First-principles data

Calculations on the gas-phase dissociative ionization e⁻ + CHCl2I → CCl2I⁺ + H + 2 e⁻ with PBE0-D3(BJ)//ωB97X-D3(BJ) yield a 0 K thermochemical threshold energy of 11.55 eV.
Calculations on the gas-phase ion-pair formation e⁻ + Li(dmae) → Li⁺ + dmae⁻ + e⁻ (dmae: 2-dimethylaminoethoxo) with B2GP-PLYP-D3(BJ)//ωB97X-D3(BJ) (remark: not checked against measurements) yield a 0 K thermochemical threshold energy of 7.97 eV.